Crystal	Space group	Theory	Result
orthorhombic BaInAs	Pnma	HSE06	calculated band gap with SOC 0.00 eV
hexagonal ScTiB4	P6/mmm	r2SCAN	closest B–B contact distance 1.77 Å; distance between the nearest titanium and boron atoms 2.39 Å; distance between the nearest scandium and boron atoms 2.52 Å
cubic Y4NiAl12	Im-3m	r2SCAN	average Bader volume of Y 15.8 Å^3; average Bader volume of Ni 26.4 Å^3; average Bader volume of Al 18.7 Å^3
trigonal PbCeWO6	P-31c	r2SCAN	formation enthalpy -2.50 eV per atom
rhombohedral Ba4NpS6	R-3c	r2SCAN+rVV10 shifted to the HSE06 gap	long-wavelength index of refraction 2.20; high-frequency dielectric constant 4.85; refractive index at a wavelength of 589 nm 2.30; optical birefringence (λ → ∞) 0.023; birefringence at 589 nm 0.022; photon energy hν at the 1 per micron onset of direct absorption 2.84 eV
ZrCoZnIn	F-43m	r2SCAN	5s orbital population per In atom (occupied states) 1.2; centroid of the occupied In 5s PDOS (EF = 0) -7.21 eV; 5p orbital population per In atom (occupied states) 2.9; centroid of the occupied In 5p PDOS (EF = 0) -3.62 eV
cubic K3SbO3	P213	r2SCAN	distance between the nearest antimony and oxygen atoms 1.94 Å; distance between the nearest potassium and oxygen atoms 2.62 Å
tetragonal Zr4IrAg	P4/mmm	r2SCAN	CIE L* 81; CIE a* 1; b* 0.00; chroma C* 1